First-principles data

compound; symmetry; theory; mean net atomic charge of Ru from Bader analysis [e]; mean net atomic charge of Ni from Bader analysis [e]; mean net atomic charge of Si from Bader analysis [e]
Ru2NiSi; P4/mmm; r2SCAN; -0.43; 0.13; 0.73